Computed values

cubic Y$_2$O$_3$, Zn$_\text{Y}$ defect, charge -1, on the Y site with 6 O at 2.28 Å, atom: Y with 6 O at 2.23 to 2.34 Å, 3.4 Å from the defect by PBEsol ΔSCF on r2SCAN geometries (remark: such values missed their lab check, which had only other elements) → core-level Y 3d binding-energy shift (relative to the same site in the perfect crystal) -0.35 eV, core-level Y 3d binding-energy shift (relative to the mean over Y's sites in the perfect crystal) -0.38 eV